| Compound | Space group | System | Theory | Remark | Result |
|---|---|---|---|---|---|
| PbSiP2 | I-42d | - | DFT (PBEsol) | - | cell volume per atom 21.7 Å³/atom |
| AlB2N3 | Cm | pressurized to 1.5 GPa | rev-vdW-DF2 | - | cell volume per atom 9.0 Å³/atom |
| Be4CdSe2Te3 | R3m | - | HSE06 hybrid DFT | - | calculated VBM–CBM gap 2.77 eV |
| C8H12N4 | P-1 | pressurized to 0.5 GPa | r2SCAN+D3(BJ) | - | minimum optical phonon frequency ω_min at the Γ point (imaginary modes negative) 77.78 1/cm |
| CrMoN2 (chromium molybdenum nitride) | P-3m1 | - | PET-OMat-S (machine-learned potential) | without LO-TO splitting | top zone-centre optical mode 604 1/cm |
| CsRbHg4As2 (cesium rubidium mercury arsenide) | Pmm2 | - | SG4 | - | cell volume per atom 32.1 Å³/atom |
| Mn-Ni-Co compound MnNi3Co | I4mm | - | HSEsol | - | magnetic moment per atom 1.65 μB per atom |
| Nb3TiCN3 | P3m1 | - | r2SCAN meta-GGA | - | lattice parameter a 3.051 Å; length of lattice vector c 10.65 Å; ρ_calc 7.356 g cm⁻³; mean NN distance 2.177 Å; smallest first-neighbour distance of niobium 2.180 Å; longest Nb bond length in the first coordination shell 2.299 Å |